Calculated properties

compound	space group	system	method	E(ε) − E(0) [meV atom⁻¹]	stress along the uniaxial loading direction (positive for tension) [GPa]
trigonal lanthanum lutetium oxide (LaLuO3)	P3m1, #156	+1.6% uniaxial strain along [0001], other dimensions held	GGA-PBE	1.392	2.152